DFT results

Na2BiSbO6(010) (P2_1/c) | r2SCAN | surface energy γ: 1.23 J m-2
BaIr2B2 (barium iridium boride) (I4/mmm), (001) slab, terminated at a different atomic plane | r²SCAN+rVV10 | surface energy γ: 1.32 J m-2
SbSiAs4Te3(10-13) (P-3) | r2SCAN | surface energy γ: 0.26 J m-2
Y2SnSb (yttrium tin antimonide) (R-3m), (10-17) slab | r2SCAN | surface energy γ: 0.87 J m-2
Hf2ZrTi2Os5Ir5Al5(110) (P4mm) | r2SCAN | surface energy γ: 2.31 J m-2
Ti4P3 (titanium phosphide) (I-43d), (310) slab | r2SCAN | surface energy γ: 1.57 J m-2
ZnAlSbTe (R3m), (01-18) surface | r²SCAN+rVV10 | surface energy γ: 0.61 J m-2
Ti2Cu2P3 (titanium copper phosphide) (P6_3/mmc), (10-10) slab | r2SCAN | surface energy γ: 0.97 J m-2
Hf2VSi2 (hafnium vanadium silicide) (P4/mbm), (101) slab | r2SCAN | surface energy γ: 2.47 J m-2
Nb6CoGa3 intermetallic (Amm2), (001) slab | r2SCAN | surface energy γ: 2.39 J m-2
TaNb intermetallic (P4/nmm), (101) slab | r2SCAN | surface energy γ: 2.59 J m-2
PbZrO4 (lead zirconium oxide) (P2/c), (110) slab | r2SCAN | surface energy γ: 1.16 J m-2